DFT results

Mg$_4$Te$_3$Se (Pmn2$_1$, No. 31)
functional: r2SCAN+rVV10
donor level depth E$_C$ − E$_D$ (hydrogenic model): 58.7 meV
a$_B$* of a hydrogen-like donor: 17.1 angstrom
static relative permittivity ε$_r$ screening a point charge: 7.2